Simulation summary

Tl2HgO2 (P2_1/c) by rev-vdW-DF2 => net moment 0.0 μB/atom
AcCl2F (C2/m) by optB86b-vdW => net moment 0.0 μB/atom
LaCrSb2 (P4/nmm) by DFT (PBE) => net moment 0.0 μB/atom
KNa2AuO2 (Pnnm) by r2SCAN+rVV10 => net moment 0.0 μB/atom
Cr2MoO6 (P4_2/mnm) by r2SCAN+U => net moment 0.0 μB/atom
MgB2Te2Cl2 (P3m1) by r2SCAN+rVV10 => net moment 0.0 μB/atom
Co2NbGa (Fm-3m) by r2SCAN+rVV10 => net moment 0.5 μB/atom; vs lab value: saturation moment per atom 0.347 μB (at 4.2 or 5 K)
SbB2O4F (P1) by r2SCANh => net moment 0.0 μB/atom
NaScSi2O6 pyroxene by DFT (PBE) => net moment 0.0 μB/atom
FeSe (P4/nmm) by r2SCAN meta-GGA => net moment 0.0 μB/atom
Ca4InBr2Cl (I4/mmm) by r2SCAN+rVV10 => net moment 0.0 μB/atom
BaSiS3 (P2_12_12_1) by r2SCAN+rVV10 => net moment 0.0 μB/atom
FeB2O4 (C2221) by r2SCAN+U => net moment 0.0 μB/atom
CaFeO(BO3) (Ama2) by r2SCAN meta-GGA => net moment 0.0 μB/atom
Li2OsZn3 (P-3m1) by r2SCAN meta-GGA => net moment 0.0 μB/atom
(PCl3)(P4O9) (Cm) by r2SCAN meta-GGA => net moment 0.0 μB/atom
Th2Re2O11 (I4/mmm) by r2SCAN meta-GGA => net moment 0.0 μB/atom
NaAgIn2Te4 (I-42m) by r2SCAN+rVV10 => net moment 0.0 μB/atom
Na3Hg (P6_3/mmc) by r2SCAN meta-GGA => net moment 0.0 μB/atom
Bi2Cl9 (R-3) by r2SCAN meta-GGA => net moment 0.0 μB/atom
EuZnSn (P6_3mc) by r2SCAN+rVV10 => net moment 2.3 μB/atom
Sc2Nb3Si4 (P2_1/c) by r2SCAN meta-GGA => net moment 0.0 μB/atom
Cs4Mn2F11 (I4mm) by r2SCAN+U (remark: the magnetic order is undecided) => net moment 0.4 μB/atom
Cs5Cd2Tl10 (C2/m) by r2SCAN meta-GGA => net moment 0.0 μB/atom